Computed values

formula; theory; remark; result
the reaction CH3C(CH)OH* → CH3C(CH)O* + H* on Ru(10-15); rev-vdW-DF2; this method missed its lab check; forward barrier Ea,fwd, referenced to the adsorbed reactant 0.46 eV
dissociation of adsorbed SiH3F into adsorbed SiH3 and F on Mo(321); rev-vdW-DF2; "this method missed its lab check; it probably has a faster way to split; only an estimate, as no saddle converged"; "forward barrier Ea,fwd, referenced to the adsorbed reactant 0.65 eV; transition-state energy relative to the gas-phase reactant -1.66 eV"